First-principles data

Task: estimate the PBEsol result for In<sub>2</sub>B<sub>2</sub>PSb<sub>3</sub> [P3m1].
Answer: volume 23.2 Å³ per atom